* gas-phase silylation Ru(CH₂CHCH₂)₂(cod) + Si₂H₆ → Ru(CH₂CHCH₂)(SiH₃)(cod) + SiH₃CH₂CHCH₂, cod: 1,5-cyclooctadiene: transition-state theory with Eckart tunneling on ωB97M-V//ωB97X-D3(BJ) (remark: not checked against measurements; part of the path wasn't followed, so the barrier may be higher; a far lower saddle may exist; another path may be far faster) common logarithm of the high-pressure limiting rate coefficient in cm³ molecule⁻¹ s⁻¹ at 100 °C -29.8, common logarithm of the high-pressure limiting rate coefficient in cm³ molecule⁻¹ s⁻¹ at 200 °C -26.4, common logarithm of the high-pressure limiting rate coefficient in cm³ molecule⁻¹ s⁻¹ at 300 °C -24.3, common logarithm of the high-pressure limiting rate coefficient in cm³ molecule⁻¹ s⁻¹ at 400 °C -22.7
* initially unpassivated InP(110) with chlorine adsorbed to an areal density of 2.7 atoms/nm², surface area of 1.47 nm² per cell: r2SCAN+rVV10 (remark: a rebuilt layer, which a real surface needn't reach) mean Bader charge before modification of surface In bonded to 1 Cl of the added atoms 0.90 e, mean atoms-in-molecules (AIM) Bader charge after the modification for surface In having 1 added Cl in its coordination shell 1.05 e, mean d(In–P) of intact back bonds, pre-modification, surface In receiving 1 added Cl 2.538 Å, mean In–P back-bond length after modification, intact back bonds of surface In bonded to 1 added Cl 2.531 Å
* Pt(111)-(2×2) with 0.25 ML of O in fcc sites, surface O atom (bonded to 3 Pt, and to Si of the adsorbate; 0.2 Å above the adsorbate-free surface's top heavy atom) beside reacted SiMe3Cl (split into C3H9Si (on O) and Cl (on Pt)), adsorbate coverage of 0.94 per nm²: r2SCAN+rVV10 (remark: other products may be lower) shortest O–Pt bond 2.13 Å, maximum O–Pt bond length 2.19 Å, d(O–Si_ads) 1.72 Å
* In on Si's site with added H near the interface of pseudomorphic Si0.75Ge0.25 on Si(001), 3.4 Å from interface 1 on the Si side: HSE (remark: one site in one model; one charge is only metastable; the passivant doesn't stay bonded at the defect; this method missed its lab check) trap energy ET − EV for the 0/-1 transition, with respect to the Si₀.₇₅Ge₀.₂₅ valence band 1.78 eV, trap energy ET − EV for the 0/-2 transition, with respect to the Si₀.₇₅Ge₀.₂₅ valence band 1.16 eV
* bare GaAs(110), surface As atom (bonded to 3 Ga, and to Si of the adsorbate; 0.3 Å below the adsorbate-free surface's top heavy atom) beside the adsorbed product of the step SiH3(NiPr2) → SiH3* + NiPr2*, coverage 0.74 per nm²: PBEsol ΔSCF on r2SCAN+rVV10 geometries (remark: its lab check passed, but had no case like this; the product may have lower forms) As 3d5/2 binding energy shift relative to the substrate peak 0.29 eV
* amorphous oxide with a metal composition of In:Ga:Zn = 2:1:2, O atom (of a hydroxyl; neighbours Zn at 1.96 Å (which has 4 O), Zn at 1.96 Å (4 O), Zn at 2.19 Å (5 O); H at 0.978 Å; 0.98 Å from the defect) at interstitial H (charge +1; as a hydroxyl; nearest metals Zn at 2.4 Å, Zn at 2.5 Å, Zn at 2.5 Å, In at 2.6 Å and In at 3.0 Å), smeared by 1 eV, energy axis anchored to the peak position measured for ZnO: r2SCAN with half a core hole (remark: not checked against measurements; a learned potential made the glass; includes a lasting rearrangement of the glass) O K-edge absorption cross section at the 1st of 3 peaks 1.28 Mb, oxygen K-edge photoabsorption cross section at peak 2 of 3 1.49 Mb, photoabsorption cross-section σ at the 3rd of 3 O K-edge peaks 0.64 Mb
* H-terminated Ge(110) surface, one H atop each top Ge atom, after Cl substitution of 6.6 H nm⁻², removal of one surface atom as GeCl4(g), surface area of 1.36 nm² per cell: r2SCAN+rVV10 (remark: not checked against measurements; an upper bound) lowest-energy removal cost among the sites examined, any ligands taken off the surface 3.38 eV
* indium gallium oxide (amorphous, 2 In per 1 Ga), O atom (bonded to 3 In at 2.00 to 2.04 Å), defect-free, melt-quenched sample 8: LAK on r2SCAN geometries (remark: such values missed their lab check; a learned potential made the glass) electric quadrupole coupling constant C_Q of the O-17 nucleus 4.70 MHz
* O interstitial near the amorphous HfO₂/amorphous Al₂O₃ interface, site in a-Al₂O₃ at 0.9 Å from interface no. 2, bound to 2 O in the +2 state and to 2 Al plus 2 Hf in the -2 state: HISS (remark: one site in one model; shallow levels aren't counted; the defect moves or rebonds away from this site; its depth differs with its charge) equilibrium trap charge state with EF at Ev of a-HfO₂ 2 e, stable charge state at the CBM of amorphous HfO₂ -2 e
* thermal AB-cycle ALD of NiAl (A = Ni(CO)₄, B = Al(CH₃)₃) on Al-terminated NiAl(100), doses: 10 Pa for 2 s then 100 Pa for 10 s, with 5 s purges: a mean-field microkinetic model on RPBE//rev-vdW-DF2 (worse than guessing on published processes) (remark: this model missed its lab check; growth from the precursor alone may be false; the model has no sink for the precursor's carbon, so any that stays limits growth; saturation is unsure, as dense layers rebuild the surface; no growth of NiAl, with solid C favoured; that may be false, as this functional puts deposition too far uphill; not yet steady) net growth per cycle (GPC) of Al at 100 °C 0.0062 atoms/nm², net growth per cycle (GPC) of Ni at 100 °C 0.045 atoms/nm², net growth per cycle (GPC) of Al at 200 °C 0.016 atoms/nm², net growth per cycle (GPC) of Ni at 200 °C 0.0098 atoms/nm²
* indium zinc oxide (amorphous, 1 In per 5 Zn), In atom (with a share of the trapped electrons; neighbours O at 2.11, 2.15 and 2.17 Å; nearest metal Zn at 2.52 Å; 1.65 Å from the defect) at an O vacancy with one H 3.5 Å away (charge -1; as H on metal; the missing O was bonded to 1 In and 3 Zn; the metals nearest to the vacant site are In at 1.6 Å, Zn at 1.9 Å, Zn at 2.6 Å, Zn at 2.6 Å and Zn at 3.0 Å): r²SCAN (remark: not checked against measurements; a learned potential made the glass; metals trap two of the electrons, and in HSE06 such forms are almost never as stable as charge +1; includes a lasting rearrangement of the glass; without the cell's charged background, about 0.2 eV higher per unit of positive charge; with the core hole its sign may differ) initial-state ΔBE(In 1s) vs. the In mean in the defect-free film 0.20 eV, defect-induced initial-state shift in the In 1s binding energy of the same atom -0.01 eV
* homogeneous gas-phase addition reaction Rh(acac)(1,5-COD) + CH₃OH → RhH(CH₃O)(acac)(1,5-COD), acac: acetylacetonate, cod: 1,5-cyclooctadiene: ωB97M-V//ωB97X-D3(BJ) ratio of the Eckart tunneling-corrected to the uncorrected rate constant for the highest TS at 100 °C 2.8, ratio of the Eckart tunneling-corrected to the uncorrected rate constant for the highest TS at 200 °C 1.8, ratio of the Eckart tunneling-corrected to the uncorrected rate constant for the highest TS at 300 °C 1.5, ratio of the Eckart tunneling-corrected to the uncorrected rate constant for the highest TS at 400 °C 1.3
* InGaZnO₄ (space group P2/m), Li substitutional on Zn next to a N substitutional on O, cation-ordered structure, O site coordinated by 2 Ga + 2 Zn, average distance 2.03 Å, total magnetic moment 0 μB for q = 0 and 1 μB for q = -1, metastable configuration for q = 0: r2SCAN + one-dimensional multiphonon theory with HSE06 coupling (remark: one charge is never the lowest (negative U); a lower electronic state was found; one charge would lose its carrier to a band; other routes probably dominate; such values missed their lab check badly, and real capture can be far faster) hole-capture cross section of the -1 charge state at 300 K, direct multiphonon process 1.4e-19 cm²
* amorphous HfSiO4, reaction Si-O + HCl → Si-Cl + H-O of one molecule with one Si-O bond, at one 1.62 Å bond picked as typical, with the attacked Si bonded to 4 O, and the leaving O to 2 Si at an angle of 138° to the bond: r2SCAN+rVV10 (remark: a learned potential made the glass) calculated zone-centre energy gap of the cell prior to the molecule's arrival 4.64 eV, calculated Γ-point electronic gap of the cell in the initial state (molecule in place, not yet reacted) 4.61 eV
* GaMe3 adsorbed on hydroxylated tetragonal SrTiO3(001), SrO-ended, with 3.3 OH that bridge two Sr and 3.3 lattice OH per nm², molecularly adsorbed at 0.83 per nm²: r2SCAN+rVV10 (remark: the real surface's reconstruction is left out; the surface is metastable, as it has a lower form; a bond of the surface opens) net charge of the adsorbed species by Bader partitioning -0.15 e, vacuum-level change caused by the adsorbate 0.55 eV
* diamond cubic Si (space group Fd-3m), Cd on a lattice site, total spin moment of 2 μB in the 0 charge state and 1 μB in the -1 charge state: HSE (remark: the spin is unsure; the carrier changes its orbital on the way; such barriers missed their lab check, and real ones can be far lower) Marcus activation energy for electron capture by the defect in charge state 0 0.59 eV, Marcus barrier for hole capture in charge state -1 0.26 eV